{"compound": "clean (0001) face of Al2O3 in the alpha phase", "system": "surface Al atom (bonded to 3 O, and to Cl of the adsorbate; 0.7 Å above the adsorbate-free surface's top heavy atom; one of 2 alike) beside reacted BCl3 (split into BCl2 (on Al and O) and Cl (on Al)), coverage 0.73 per nm²", "method": "PBEsol ΔSCF on r2SCAN+rVV10 geometries", "remark": "its lab check passed, but had no case like this; other products may be lower", "core-level Al 2p3/2 binding-energy shift (relative to the substrate's own line) [eV]": 0.05}